1. the aqueous cleavage of the Si-N bond of Si(NH2)(OH)2-NHSiH3 (a cluster model of silicon nitride) by HF, 3 further explicit waters, etchant at 1 mol/L, associative path: LC-ωPBE-D3(BJ)/SMD//B3LYP-D4 (remark: this method missed its lab check; the change with temperature is unreliable; probably overstates the barrier, as another protonated group would leave first; ωB97M-V's Si-N barriers are far below those from measured etch rates) log10 of the reaction rate per bond in 1/s from the Eyring equation at 80 °C with 1 M etchant 4.2
2. Ge–H bond-breaking reaction of Ge(SiH<sub>3</sub>)<sub>3</sub>–H, a cluster model for SiGe, with HF<sub>2</sub>⁻(aq), 3 further explicit waters, etchant at 1 mol/L, direct path with no adduct: PBE0-D3(BJ)/SMD//B3LYP-D4 (remark: this method missed its lab check; the change with temperature is unreliable; ωB97M-V's barriers for Ge and SiGe are far above those from measured etch rates) log10 of the reaction rate per bond in 1/s from the Eyring equation at 80 °C with 1 M etchant -9.5
3. silicon–hydrogen bond cleavage by the OH⁻ ion in water for silicon modeled as a SiH(SiH<sub>3</sub>)<sub>2</sub>-H cluster, 4 further explicit waters, etchant at 1 mol/L, associative path: LC-ωPBE-D3(BJ)/SMD//B3LYP-D4 (remark: this method missed its lab check; the change with temperature is unreliable) log10 of the reaction rate per bond in 1/s from the Eyring equation at 80 °C with 1 M etchant 0.2
4. reaction of the F⁻ anion with the silicon nitride model compound SiH(OH)<sub>2</sub>-NHSiH<sub>3</sub> to break the Si–N bond under aqueous conditions, 3 further explicit waters, etchant at 1 mol/L, associative path: PBE0-D3(BJ)/SMD//B3LYP-D4 (remark: this method missed its lab check; the change with temperature is unreliable; ωB97M-V's Si-N barriers are far below those from measured etch rates) log10 of the reaction rate per bond in 1/s from the Eyring equation at 80 °C with 1 M etchant 2.4
5. aqueous Si(OH)<sub>2</sub>F-CH<sub>2</sub>SiH<sub>3</sub> + H<sub>3</sub>O⁺ acid hydrolysis reaction (Si–C cleavage, cluster model of SiC or SiCO), 3 further explicit waters, etchant at 1 mol/L, direct path with no adduct: r2SCAN-D4/SMD//B3LYP-D4 (remark: this method missed its lab check; the change with temperature is unreliable; probably too high, as the hydronium must stay beside the bond) log10 of the reaction rate per bond in 1/s from the Eyring equation at 80 °C with 1 M etchant -12.3, log10 of the reaction rate per bond in 1/s from the Eyring equation at 160 °C with 1 M etchant -9.3
6. the aqueous cleavage of the Ge-Si bond of Ge(SiH3)(OH)2-SiH3 (a cluster model of SiGe) by F⁻ with NH4⁺, 3 further explicit waters, etchant at 1 mol/L, its parts already together, associative path: ωB97M-V/C-PCM//B3LYP-D4 (remark: this method missed its lab check; the change with temperature is unreliable; ωB97M-V's barriers for Ge and SiGe are far above those from measured etch rates) log10 of the per-bond transition state theory rate in s⁻¹ at 80 °C with 1 M preformed etchant complex -7.9
7. wet-chemical oxidation of the Si-H bond in a Si(GeH<sub>3</sub>)F<sub>2</sub>-H cluster representing SiGe by aqueous HO<sub>2</sub>⁻, 3 further explicit waters, etchant at 1 mol/L, multistep oxidation: r2SCAN-D4/SMD//B3LYP-D4 (remark: this method missed its lab check; the change with temperature is unreliable) log10 of the reaction rate per bond in 1/s from the Eyring equation at 80 °C with 1 M etchant 7.5
8. the aqueous cleavage of the Hf-O bond of HfF3-OSi(OH)3 (a cluster model of a silicate of Hf) by H3PO4, 3 further explicit waters, etchant at 1 mol/L, a path on which the metal first binds the new group: LC-ωPBE-D3(BJ)/SMD//B3LYP-D4 (remark: this method missed its lab check; the change with temperature is unreliable; rough, as its top isn't a saddle; the metal has fewer neighbors than in many solids, so may react far more easily than its film; the metal may hold too few waters; ωB97M-V's barriers on metals are below measured ones; forms with a further bridge, which can be much lower, were left out) log10 of the reaction rate per bond in 1/s from the Eyring equation at 80 °C with 1 M etchant 3.5, log10 of the reaction rate per bond in 1/s from the Eyring equation at 160 °C with 1 M etchant 5.2
9. the aqueous cleavage of the Si-N bond of Si(NH2)F2-N(SiH3)2 (a cluster model of silicon nitride) by OH⁻, 3 further explicit waters, etchant at 1 mol/L, associative path: PBE0-D3(BJ)/SMD//B3LYP-D4 (remark: this method missed its lab check; the change with temperature is unreliable; ωB97M-V's Si-N barriers are far below those from measured etch rates) log10 of the reaction rate per bond in 1/s from the Eyring equation at 80 °C with 1 M etchant 3.8
10. oxidative attack of CH3C(O)OOH on the Si–H bond of the SiGe model cluster Si(GeH<sub>3</sub>)<sub>2</sub>(OH)-H in aqueous solution, 3 further explicit waters, etchant at 1 mol/L, multistep oxidation: ωB97M-V/C-PCM//B3LYP-D4 (remark: this method missed its lab check; the change with temperature is unreliable) log10 of the reaction rate per bond in 1/s from the Eyring equation at 80 °C with 1 M etchant -5.6
11. neutral Ge–O bond hydrolysis in Ge(OH)<sub>3</sub>–OGeH<sub>3</sub> (GeO<sub>2</sub> cluster model) in water, 3 further explicit waters, in pure water, associative path: r2SCAN-D4/SMD//B3LYP-D4 (remark: this method missed its lab check; the change with temperature is unreliable) log10 of the Eyring rate constant per bond (s⁻¹) in pure water at 80 °C 4.1, log10 of the Eyring rate constant per bond (s⁻¹) in pure water at 160 °C 3.8
12. aqueous InCl<sub>2</sub>(H<sub>2</sub>O)-NH<sub>2</sub> + HF reaction (In–N cleavage, InN cluster model), 3 further explicit waters, etchant at 1 mol/L, a path on which the metal first binds the new group: PBE0-D3(BJ)/SMD//B3LYP-D4 (remark: this method missed its lab check; the change with temperature is unreliable; the metal has fewer neighbors than in many solids, so may react far more easily than its film; the metal may hold too few waters; ωB97M-V's barriers on metals are below measured ones) log10 of the reaction rate per bond in 1/s from the Eyring equation at 80 °C with 1 M etchant 4.3